Calculated properties

| crystal | system | method | average distance from each atom to its closest neighbor [Å] | thickness excluding van der Waals radii [Å] | nearest-neighbor distance between a substituted site and the rest of the film [Å] |
|---|---|---|---|---|---|
| NbRh2Al3 | (110) film, about 8 Å thick (on the ordered crystal's own axes), with Ti for the outermost Al | GGA-PBEsol | 2.563 | 6.648 | 2.560 |